Simulation summary

1. freestanding (001)-oriented ZrO2 thin film 6 cation layers thick, cut from the ferroelectric orthorhombic Pca2_1 phase, polar axis: c, cell area: 27 Å², HF uptake: 1 per face per cell, face labels: as-cut polarization: r2SCAN+rVV10 (remark: not checked against measurements; the film left that phase as it relaxed, and what it became depends on the search) average bond length of OH coordinated to 2 cations on the positively polarized surface 2.17 Å, mean Bader charge on OH bonded to 2 cations at the positive polar face -0.67 e